Within HSE06, O vacancy in the vicinity of the a-In3GaZn2O8/a-Al2O3 interface (6.8 Å into the amorphous In3GaZn2O8 from interface 1, at a site bonded to 1 Ga + 1 In + 2 Zn) (remark: one site in one model; a metastable level; the glass itself may hold the carrier; includes a wider rearrangement of the stack; not converged with the cell's size; this method missed its lab check; includes rebonding) is found to have a vertical level above valence band of amorphous In3GaZn2O8 (charge +1 to 0) of 2.78 eV, a relaxation energy after the vertical transition (charge +1 to 0) of 0.70 eV, a vertical level above valence band of amorphous In3GaZn2O8 (charge 0 to +1) of 1.05 eV, a relaxation energy after the vertical transition (charge 0 to +1) of 1.04 eV and a mass-weighted displacement ΔQ between the charge states (+1/0) of 14.7 amu^½ Å. B in place of one Ti atom 1.0 Å below the Si-terminated C49-TiSi2(021) surface (axes a < c < b, B relaxes off the site) was studied in RPBE on rescaled rev-vdW-DF2 geometries (remark: the same calculation in rev-vdW-DF2 missed its lab check on pure metals; the real surface would probably be partly covered by its own adatoms; a host atom moved far off its site; metastable, as a structure with a displaced host atom lies lower; reference state: a host atom moved far off its site), where its segregation energy (from the like site 4.5 Å deep, negative if this site is favored) equals -0.96 eV.